DFT results

Crystal	Space group	System	Functional	Remark	Result
MoCu2Al	#99	-	r²SCAN	-	phonon contribution to the basal-plane electrical resistivity at room temperature 13.71 μΩ·cm; c-axis resistivity due to electron-phonon scattering at room temperature 20.09 μΩ·cm; λ_e-ph 0.411; electron mean free path at room temperature 9.097 nm
Cu3Au-type MnPt3	-	-0.8% biaxial strain in the (110) plane	r²SCAN	-	calculated density 17.95 g/cm^3; average nearest-neighbour interatomic distance 2.742 Å; shortest Pt–neighbor distance in the first coordination shell 2.742 Å; longest Pt–neighbour distance in the first coordination sphere 2.785 Å; out-of-plane strain normal to (110) 0.736 %
Ga2B2As3Sb	#160	-	LDA	-	lowest ω_opt(Γ) (< 0 if imaginary) 51.71 cm^-1
InAlSe3	#12	-	rVV10	-	lowest ω_opt(Γ) (< 0 if imaginary) 35.37 cm^-1
MgTaPd6	#123	-	optB86b-vdW	-	cell volume per atom 15.2 Å3/atom
ordered GaP0.8As0.2	#44	-	LDA	doubtful	effective mass of electrons 0.32 m0
Ta5As2P3	P-6m2	-	r²SCAN+SOC	-	density of electronic states g(E) within roughly 0.2 eV on either side of the Fermi level 0.128 states/eV per atom
In3Sn2GeSb3	#146	-	vdW-DF3-opt1	-	calculated E_g 0.00 eV
Hg7Se6Te	#160	at 0.5 GPa	HSE06	-	calculated E_g 0.00 eV
Mg2AgGaTe4	#121	-	HSE06	without LO-TO splitting	highest optical phonon frequency at Γ 259 cm^-1
CsAcSSe	#160	-	PBEsol	-	effective mass of electrons 0.56 m0
AgCuIn2Se2S2	#1	-	r²SCAN	-	hole effective mass (harmonic mean over directions) 0.236 m0; largest normal-mode wavenumber at the simulation cell's Brillouin-zone center 304.9 cm^-1; mixing enthalpy with respect to I-4 AgCuIn2Se4 and I-4 AgCuIn2S4 1.584 meV per atom